compound & symmetry & system & method & remark & A$_{iso}$(¹³⁹La) [MHz] & ¹³⁹La dipolar hyperfine term A$_{dip}$ (A∥ = A$_{iso}$ + 2A_dip) [MHz] \\
\hline
hexagonal lanthanum oxide & #164 & vacancy-Hf pair ($\mathrm{V_{O}}$–$\mathrm{Hf_{La}}$), charge -3, spin 1, on the O site with 4 La at a mean 2.39 Å, about Cs symmetry, nucleus: La with 7 O at 2.36 to 2.79 Å, 3.69 Å from the atom with the most spin & HSE06 & hardly checked against measurements for such a metal; the ground state is unsure; the orbital term is left out, and may be large; the isotropic part lacks core polarization & 81.3 & 9.53 \\